Calculated properties

With DFT (r2SCAN), we obtain for an In atom (bonded to 5 O; to 4 O without the defect; 2.90 Å from the defect) at interstitial H (charge -1; as a hydroxyl; nearest metals In at 2.6 Å, In at 2.6 Å, In at 2.8 Å, In at 2.9 Å and In at 3.0 Å) in a-InGaZnO (In:Ga:Zn = 10:1:1) (remark: such values missed their lab check, which had only other elements; a learned potential made the glass; it may ionize in a larger cell; metals trap two of the electrons, and in HSE06 such forms are almost never as stable as charge +1; includes a lasting rearrangement of the glass) a C_Q(¹¹⁵In) of 101 MHz and a quadrupolar asymmetry parameter η_Q of 0.41.
With TASK on r²SCAN geometries, we obtain for cerium-doped R3m InGaZnO4 with a dopant concentration of 1.4×10²¹ cm⁻³ (11.1% of the gallium sites) (crystal with separate Ga and Zn layers, neutral dopants in a periodic supercell, undoped r2SCAN lattice parameters, without SOC) (remark: not checked against measurements; dopant states pin the Fermi level, so the carrier count is an estimate) a majority-spin energy shift due to doping of the lowest-lying state of the split conduction band bottom of 0.004 eV, a spectral weight of the lowest-energy component of the split conduction band edge E_c for majority-spin electrons of 74 %, a change in energy on doping of the second-lowest component of the split majority-spin conduction band edge of 0.725 eV and a spectral weight of the second-lowest level into which the conduction band edge splits (majority spin) of 18 %.
Calculations on the reaction O-H* + ZrCp(NMe2)3 → O-Zr(C5H5)(NMe2)2* + HNMe2 (first ligand exchange) on (0001)-oriented α-Al2O3 with a hydroxylated surface, 15.3 bridge-bonded OH per nm² (A = 1.37 nm² per surface cell) with HSE06-D3(BJ)//r²SCAN+rVV10 (remark: not checked against measurements) yield an adsorption energy before reaction (negative if bound) of -1.16 eV, a reaction energy from separated reactants to separated products of -0.91 eV, a reaction energy for the lowest-energy site found, between separated reactants and separated products of -1.55 eV and a ΔE_rxn from the separated reactants to the adsorbed products, prior to desorption of -0.37 eV.
Calculations on Si on a lattice site in diamond-cubic Ge (charge state q = 0) with DFT (r2SCAN) yield an off-center displacement of Si of 0.00 Å.
Calculations on P42/nmc HfO2 containing 3.12% uncompensated V_O per O site (epitaxially matched to polar-phase (001) at -2% in-plane biaxial strain, oriented to minimize its own energy, Hf32O62 cell) with DFT (LDA) (remark: not checked against measurements) yield a shortest edge length of the pseudo-cubic unit cell of 4.874 Å, an intermediate pseudocubic lattice constant of 5.079 Å and a longest edge of the pseudocubic cell of 5.113 Å.
Calculations on the reaction MoCl5 → MoCl4* + Cl* at a full inhibitor layer of 1-hexyne (bound by BuCCH → C6H9* + ½ H2; 5.9 per nm²) on pristine Mo(110) (A = 1.54 nm² per cell) with optB88-vdW//r²SCAN+rVV10 (remark: not checked against measurements; a structure isn't fully relaxed; the top may be a constrained point on the way into the layer) yield a TS energy relative to separated reactants of 2.63 eV.
Calculations on an O atom (bonded to 2 In, 1 Ga and 1 Zn; 3.96 Å from the defect) at interstitial H (charge +1; as a hydroxyl; nearest metals Ga at 2.3 Å, Zn at 2.6 Å, Ga at 2.9 Å, In at 3.1 Å and Ga at 3.2 Å) in a-InGaZnO (In:Ga:Zn = 2:2:1) with DFT (r2SCAN) (remark: not checked against measurements; a learned potential made the glass; includes a lasting rearrangement of the glass; without the cell's charged background, about 0.2 eV higher per unit of positive charge; with the core hole its sign may differ) yield a ΔE_B(O 1s, initial state) with respect to the pristine-film O average of 0.15 eV and an O 1s binding energy shift without final-state effects, relative to the same atom in the absence of the defect of 0.07 eV.
With HSE06-D3(BJ)//r²SCAN+rVV10, we obtain for the reaction SiH2I2 → SiH2I* + I* on amorphous Si3N4 with 4.3 NH2 and 4.3 NH per nm² (1.16 nm² cell) (remark: r2SCAN+rVV10 missed its lab check on barriers; its edge-sharing tetrahedra may be unusually reactive; one patch of a glass that a learned potential made; the slab has a lower form) a TS energy relative to separated reactants of -0.35 eV.
Calculations on the reaction Ni(CH2CHCH2)(Cp)* → Ni(CH2CCH2)(Cp)* + H* on Ni-terminated δ-Ni2Si(100) (axes b < a < c) with optB88-vdW//rev-vdW-DF2 (remark: this method puts whole depositions too far uphill) yield an energy change of the surface reaction, each species adsorbed on its own of 0.51 eV.
Calculations on Zr on the Hf site neighboring a vacant O site in monoclinic HfO2 (O site, CN = 4 (Hf), d_avg = 2.20 Å, M = 1 μB (q = -1), 0 μB (q = -2)) with HISS (remark: the spin is unsure; the host also self-traps holes; such values missed their lab check) yield a vertical photoluminescence energy for hole capture at charge -2 of 5.61 eV.
Calculations on luberoite (Pt5Se4) (at the r2SCAN equilibrium geometry, lattice constants ordered b < a < c) with LAK + Boltzmann transport with a constant mean free path (remark: the same calculation in r2SCAN missed its lab check) yield an ordinary Hall coefficient R_0 in the weak-field limit at 295 K, averaged over directions (negative for electron-like carriers) of 2.23 ×10⁻¹⁰ m³/C.
With hybrid DFT (HSE06), we obtain for Ge on the Zn site in zinc-blende ZnS (minimum-energy configuration at every charge state) (remark: not checked against measurements) a trace of the relaxation volume tensor for q = +2, E_F at the VBM of 10.3 Å^3, an Ω_rel for q = +2 with E_F at the conduction-band minimum of 30.5 Å^3, a sensitivity of the defect formation energy to biaxial tensile strain in the (001) plane, charge state +2, electron chemical potential at the VBM of -40 meV/% and a linear coefficient of E_f(ε) for uniaxial stress in the [110] direction, ε > 0 in tension, charge state +2, ε_F at the VBM of -20 meV/%.
With PBE0-D3(BJ), we obtain for the gas-phase reaction InF(OH)2 → InF(OH) + OH an In-O bond length to the leaving ligand in the reactant of 1.958 Å, a cumulative Wiberg-Mayer bond order of the leaving ligand to the remaining fragment of 0.85, a relaxed force constant of the bond that breaks of 329 N/m, a net Bader charge on the leaving group in the reactant of -0.58 e and a D_e (frozen fragment geometries) of 343 kJ mol⁻¹.
Calculations on the reaction Al(CH3)3(g) → Al(CH3)2* + CH3* (dissociative adsorption; Al(CH3)2 goes to the As atom and CH3 to the Ga atom) at the two atoms of one dimer (bare Ga and bare As) on clean GaAs(001)-c(4×4)α surface (the block's central dimer, A_cell = 1.28 nm²) with transition-state theory on RPBE//r²SCAN+rVV10 (remark: r2SCAN+rVV10 missed its lab check on barriers) yield a log10 of the reaction rate per free site in s⁻¹ from the gas at 1 Torr and 400 °C of -1.7, a log10 of the reaction rate per free site in s⁻¹ from the gas at 1 Torr and 550 °C of -1.4 and a log10 of the reaction rate per free site in s⁻¹ from the gas at 1 Torr and 700 °C of -1.2.
Calculations on one Ne atom in organosilicate glass (SiCOH) with CH3/Si = 1/3 (Si30C10O55H30 model) (most stable site in a single supercell, center 2.94 Å from the nearest unperturbed host atom, shortest guest–host distance d(Ne–H) = 2.95 Å) with PBE0-D3(BJ) on r²SCAN+rVV10 geometries (remark: not checked against measurements; the glass is a bond-switching model) yield an incorporation energy relative to the isolated gas species (negative if bound) of -0.07 eV.
Calculations on the aqueous cleavage of the Si-O bond of Si(CH3)-O at a corner of the cage Si4O6, whose other corners bear H (a cluster model of a low-k organosilicate) by water (direct mechanism in pure water, no adduct, 3 extra explicit H2O) with PBE0-D3(BJ)/SMD//B3LYP-D4 (remark: this method missed its lab check) yield a Gibbs free energy of the reactant complex relative to the separated reactants at 25 °C of 23.1 kJ mol⁻¹, a ΔG‡ relative to separated reactants (Si-O forming, Si-O breaking, 4 H transfers, 25 °C) of 79.8 kJ mol⁻¹ and a Gibbs free energy of the product complex relative to the separated reactants at 25 °C of -50.8 kJ mol⁻¹.